DFT results

According to r²SCAN, tetragonal intermetallic Pt2CdGa (P4/mmm) has a phonon-limited basal-plane resistivity at 300 K of 7.378 micro-ohm cm, a ρc (phonon-limited, 300 K) of 5.818 micro-ohm cm, an electron-phonon coupling constant λ of 0.279 and an electron mean free path at 300 K of 22.90 nm.
At the PBEsol+D4 level, rhombohedral H3SBr (R3m) (uniaxial strain ε = -1.5% along [1-100]) shows a mean atomic volume of 14.3 Å³ per atom.
At the MACE-MPA-0 (machine-learned potential) level, SrMgBeN2 (I4mm) shows a wavenumber of the lowest-lying optical phonon at the Brillouin zone centre (negative if imaginary) of -206.0 cm⁻¹.
According to LDA, tetragonal Cs2CdZrO4 (cesium cadmium zirconium oxide) (I-4) has a wavenumber of the lowest-lying optical phonon at the Brillouin zone centre (negative if imaginary) of 59.62 cm⁻¹.